We ran r²SCAN + spin-orbit coupling on GaCa3P3 (space group No. 62) and found that its valence-band spin-splitting energy is 0.00 meV, its linear spin-splitting coefficient for holes is 0.00 eV Å, its SOC-induced conduction-band spin splitting is 0.00 meV and its conduction-band spin-splitting coefficient α is 0.00 eV Å.
We ran r²SCAN+rVV10 on KSrScCl6 (space group P-31c) and found that its average volume per atom is 30 Å³ per atom.